DFT results

formula & symmetry & method & remark & HSE06 conduction band offset relative to cubic SiC [eV] \\
\hline
Tb(SeO$_{3}$)Cl (0 1 0) surface & Pnma & band alignment (HSE06, as a correction to r2SCAN) & about 0.4 eV less on a face of like energy; 4f levels left out & 2.13 \\